Computed values

## triclinic PtSi3P2 [P1, No. 1]
r²SCAN results
volume: 17.1 Å³ per atom

## orthorhombic SrCaGe(100) surface [Pnma, No. 62]
r²SCAN results
surface energy: 0.68 J/m²

## Sr2PbO4 [Pbam]
r²SCAN results
density: 6.75 g/cm³
energy above competing phases: -41 meV/atom
cohesive energy: 4.81 eV/atom

## orthorhombic Ni3(AsO4)2(110) surface [Cmce, No. 64]
r2SCAN+U results
surface energy: 1.22 J/m²

## Fe13Ge3 [Pm-3m]
PBEsol+DMFT at 600 K with a fixed double counting, paramagnetic results
paramagnet's gap by DMFT: 0.0 eV
largest instantaneous local moment along one axis by DMFT: 2.65 μB
paramagnet's largest lasting local moment along one axis by DMFT: 2.42 μB

## stannite Ag2CdGeSe4(001) surface
r2SCAN+rVV10 results
remark: may be polar
surface energy: 1.03 J/m²

## trigonal Na2Pb2Ge2O7 [P-3, No. 147]
HSE results
computed least direct gap: 4.15 eV

## V3O7 [C2/c]
r2SCAN+U results
formation energy: -2.35 eV per atom
expt.: formation enthalpy = -2327.9 kJ/mol (298 K)

## tetragonal Ti2N [P4/nmm, No. 129]
the RPA on formation and cohesion (on r2SCAN's orbitals) results
cohesive energy by the RPA: 5.91 eV per atom

## cubic GdNi7O12 [Im-3, No. 204]
r²SCAN results
formation energy: -1.39 eV per atom

## Magnéli phase V6O11
HSE results
formation energy: -2.64 eV per atom
expt.: formation enthalpy = -4096.8 kJ/mol (298 K)

## anti-Ruddlesden–Popper Ba4As2O [I4/mmm]
r2SCAN+rVV10 results
density: 5.23 g/cm³
energy above competing phases: -26 meV/atom
cohesive energy: 4.36 eV/atom